r2SCAN predicts that AlB2-type VB2 [#191] has a C11 of 719 GPa, a C12 of 123 GPa, a C13 of 125 GPa, a C33 of 514 GPa and a C44 of 235 GPa. r2SCAN+rVV10 shifted to the HSE06 gap gives MgHTe [#12] a refractive index in the long-wavelength limit of 2.16, a high-frequency dielectric constant ε∞ of 4.67, a RI at 589 nm of 2.28, a long-wavelength refractive-index anisotropy of 0.083, a Δn(589 nm) of 0.104 and an Abbe number Vd of 14. r2SCAN gives Y5AuGa2 [I4/mcm] a plasma frequency of 1.78 eV, an rms Fermi velocity ⟨v_F²⟩^(1/2) of 2.12 ×10⁵ m/s, a product of resistivity and mean free path of 35.7 ×10⁻¹⁶ Ω m², a smallest intraband plasma frequency of 1.51 eV, a largest principal plasma frequency of 1.90 eV and a ρ0λ along the best axis of 32.6 ×10⁻¹⁶ Ω m². r2SCAN predicts that Mg3AgGa2 [#123] has a bulk modulus K of 59 GPa. r2SCAN+rVV10 gives BaLaSe2 [#194] an average Bader volume of Ba of 29.2 Å3, an average Bader volume of La of 23.6 Å3 and an average Bader volume of Se of 36.4 Å3. r2SCAN+rVV10 gives PtIrSe4 [#10] (remark: metallic, and in good metals electrons carry most of the heat) a K/μ of 1.86, a longitudinal sound velocity of 3.52 km s⁻¹, a shear-wave speed cs of 1.97 km s⁻¹, a Debye sound velocity vD of 2.19 km s⁻¹, a Debye temperature θD of 240 K and an amorphous limit of the lattice thermal conductivity of 0.56 W/(m·K). r2SCAN predicts that W2Ni3Si [#38] has an electronic density of states N(EF) with SO coupling of 0.68 per eV per atom and an E_coh (SOC) of 5.80 eV atom⁻¹. r2SCAN+rVV10 gives SO2Cl2 [#43] an average net Bader charge per S atom of 2.93 e, an average net Bader charge per Cl atom of -0.17 e and an average net Bader charge per O atom of -1.29 e. r2SCAN gives Ni6ZnAl [P-6m2] a worst-axis resistivity scaling figure of merit ρ0 × λ of 16.5 ×10⁻¹⁶ Ω m² and a transport spin polarization Pt of 46 %. r2SCAN+U gives NaLiMnO3 [#12] a mh* (3° from a) of 4.3 mₑ, an effective mass of holes in the b direction of 4.9 mₑ and a hole effective mass at 3 degrees from the direction perpendicular to the ab plane of 10 mₑ. r2SCAN predicts that SrCaLa2Co [#123] has a density of states at the Fermi level of 0.94 per eV per atom. r2SCAN predicts that Ba2IrGa3 [#194] has an interband contribution to ε2 at 0.5 eV of 42, an interband contribution to ε2 at 0.75 eV of 31, an interband contribution to ε2 at 1 eV of 26, an interband contribution to ε2 at 1.25 eV of 25, an interband contribution to ε2 at 1.5 eV of 19 and an interband contribution to ε2 at 2 eV of 14.